1. monoclinic ZrO$_2$ (space group No. 14), Mg$_{Zr}$, C1 geometry, q = -2: PBEsol at r2SCAN's lattice average distance between the defect Mg atom and 2 neighboring O atoms 2.066 Å
2. Mg on Hf's site in a stack of amorphous HfO2 between TiN(001) electrodes, 2.4 Å from the electrode's outer plane at interface 1, at a site bonded to 1 N + 5 O, 8.6×10¹³ per cm²: HSE06 hybrid DFT (remark: one site in one model; only its sign was checked against measurements) ΔSBH for electrons (positive = increase in effective work function) 0.27 eV
3. interstitial H in amorphous In-Sn oxide (In:Sn = 5:1), charge +1, as a hydroxyl whose O is bonded to In at 2.16 Å, In at 2.17 Å, with the next O 1.65 Å from H: r2SCAN meta-GGA (remark: a learned potential made the glass; this method's wavenumbers just missed their lab check) harmonic ν(O-H) 3142 cm⁻¹, O–H bond distance 0.991 Å, Bader charge of the hydrogen atom 0.60 e
4. the gas-phase dissociative ionization e⁻ + SbH2(NEt2) → SbH(NEt2)⁺ + H + 2 e⁻: B2GP-PLYP-D3(BJ)//ωB97X-D3(BJ) (remark: not checked against measurements) thermochemical threshold E$_{th}$(0 K) 8.97 eV
5. rutile GeO$_2$, clean (110) surface, ordered monolayer of the carboxylic acid C19H38O2 (R-COOH → RCOO* + H*, R = octadecyl, H* on a surface anion): rev-vdW-DF2 (remark: not checked against measurements; sensitive to the slab's thickness; a small difference, which magnifies errors) differential reaction energy per molecule from 2.80 to 3.74 molecules/nm² (negative = favorable) -3.4 eV, differential reaction energy per molecule from 3.74 to 4.20 molecules/nm² (negative = favorable) -1.2 eV
6. self-trapped holes (a peroxide at charge +2) in amorphous In-Ga-Zn oxide (In:Ga:Zn = 5:1:3): r2SCAN meta-GGA (remark: a learned potential made the glass; not checked against measurements, and a related check on crystals missed) standard deviation of the (+2/0) charge transition level above the VBM, across sites at the top of the valence band 0.15 eV
7. wurtzite GaN, (Al$_{Ga}$–Li$_{Ga}$) defect complex, charge -1, spin 1/2, about C1 symmetry, nucleus: Li with 3 N at 1.96 to 1.98 Å, part of the defect, 2.45 Å from the atom with the most spin: PBEsol on HSE06 geometries a$_{iso}$(⁷Li) -0.47 MHz, lithium-7 axial hyperfine parameter (A∥ − a$_{iso}$)/2 1.49 MHz, ⁷Li quadrupolar coupling constant C$_Q$ -0.33 MHz, spin-up minus spin-down electron count in the atom's Voronoi cell 0.015 electrons
8. SiOₓ (amorphous, x = 1.5, cell formula Si$_{44}$O$_{66}$), reaction Si-O + HCl → Si-Cl + H-O of one molecule with one Si-O bond, mean value for 2 representative bonds: r2SCAN on r2SCAN+rVV10 geometries (remark: the same calculation in r2SCAN+rVV10 missed its lab check on reaction energies; the glass is a bond-switching model; at some sites the attacked bond doesn't fully break) energy change on reaction, starting from the free gas and the gas-free glass (negative when favoured) 1.27 eV
9. amorphous In-Ga oxide (In:Ga = 1:1), O atom (bonded to 3 Ga; 3.44 Å from the defect) at interstitial H (charge -1; as H on metal; nearest metals In at 1.8 Å, In at 2.2 Å, In at 2.5 Å, Ga at 3.0 Å and Ga at 3.2 Å): HSE06 on r2SCAN geometries (remark: such values missed their lab check; a learned potential made the glass; usually not the lowest form at this charge) C_Q (e²qQ/h) of ¹⁷O 5.55 MHz
10. the aqueous cleavage of the Si-O bond of Si(OSiH3)(OH)2-OH (a cluster model of SiO2) by HF with H3PO4, 3 further explicit waters, etchant at 1 mol/L, its parts already together, associative path: LC-ωPBE-D3(BJ)/SMD//B3LYP-D4 (remark: this method missed its lab check; the change with temperature is unreliable) log10 k (Eyring, per bond, k in s⁻¹, 80 °C, 1 M preassociated etchant) 2.4, log10 k (Eyring, per bond, k in s⁻¹, 160 °C, 1 M preassociated etchant) 2.2
11. alpha-Al$_2$O$_3$, (Ca$_{Al}$–Y$_{Al}$) defect complex, charge 0, spin 1/2, about C1 symmetry, nucleus: O with 2 Al at 1.84 to 1.91 Å, 1 Y at 2.10 Å and 1 Ca at 2.23 Å, 2.26 Å from the atom with the most spin: DD-PBE0 on HSE06 geometries (remark: the sign means little, as η is near 1) C$_Q$(¹⁷O) 4.63 MHz
12. IrSi (space group Pnma), He trapped at a vacancy of Ir, He next to 6 Si and 4 Ir: r2SCAN meta-GGA d$_{min}$(He-Si) 2.39 Å, d$_{min}$(He-Ir) 2.78 Å, distance from He to the nearest ideal Ir lattice site (vacant) 0.09 Å
13. cubic AlAs, (V$_{Al}$–H$_{i}$) defect complex, charge 0, C3v symmetry, local vibrational mode: the 2nd highest of 2, a bend or wag of H across its bond to As, 2-fold degenerate: RPBE at r2SCAN's lattice (remark: the ground state's spin is unsure) ω$_{harm}$ (64-site cell, 1 k-point) 516 cm⁻¹
14. cassiterite (SnO$_2$), (Nb$_{Sn}$–V$_{Sn}$) defect complex, charge -2, spin 1/2, about C1 symmetry, nucleus: Sn with 6 O at 1.94 to 2.10 Å, 4.73 Å from the atom with the most spin: DD-PBE0 on HSE06 geometries (remark: the isotropic part lacks core polarization) a$_{iso}$(¹¹⁹Sn) 12.9 MHz, anisotropic ¹¹⁹Sn hyperfine coupling constant b (A∥ = a + 2b) -1.12 MHz
15. amorphous indium gallium zinc oxide with an atomic ratio of In:Ga:Zn = 3:1:1, In atom (with a share of the trapped electrons; neighbours O at 2.09, 2.17, 2.26 and 2.31 Å; nearest metal In at 2.85 Å; 1.78 Å from the defect) at an O vacancy (charge 0; the missing O was bonded to 4 In; nearest metals In at 1.8 Å, In at 1.9 Å, In at 2.3 Å, In at 2.8 Å and Zn at 3.8 Å): r2SCAN meta-GGA (remark: not checked against measurements; a learned potential made the glass; the structure isn't a minimum in HSE06; includes a lasting rearrangement of the glass; with the core hole its sign may differ) initial-state In 1s core-level binding energy shift relative to the In average in the defect-free film 0.42 eV, initial-state chemical shift of the In 1s XPS binding energy from the same atom's defect-free value 0.42 eV
16. Hf$_{0.5}$Zr$_{0.5}$O$_2$:Sr (Pca2₁, 3.12% cation-site substitution, 1.56% of O sites vacant for charge balance), (001) film with ε$_{xx}$ = ε$_{yy}$ = +1% in the film plane, one Zr$_{16}$Hf$_{15}$SrO$_{63}$ SQS supercell, all polar units switched together via the tetragonal phase: r2SCAN+rVV10 (remark: this method missed its lab check; real films switch at far lower fields) intrinsic coercive field from the maximum slope of the switching path, forward 11.2 MV/cm, intrinsic coercive field from the maximum slope of the switching path, backward 7.9 MV/cm